Calculated properties

Compound & System & Functional & O–H–O bond angle [degrees] & d(H···O) to the closest acceptor that O–H points towards [angstrom] & Donor–acceptor distance d(O···O) for the closest acceptor faced by O–H [angstrom] & O–H···O bond angle for the closest acceptor that O–H points towards [degrees] \\
\hline
theta-Al2O3 & Ga–H defect pair (Ga(Al)–H(i)), charge +1, C1 symmetry, atom: the defect's H, with 2 O as neighbours & r2SCAN & 179 & 1.34 & 2.43 & 179 \\